Computed values

We ran r²SCAN+rVV10 on the (10-1) face of Cu<sub>2</sub>ZnSnTe<sub>3</sub>Se (Cm) and found that its γ<sub>surf</sub> is 0.50 J/m².

We ran DFT-r2SCAN on the (041) face of SrMg<sub>9</sub>Ag<sub>3</sub> (C2/m) and found that its γ<sub>surf</sub> is 0.83 J/m².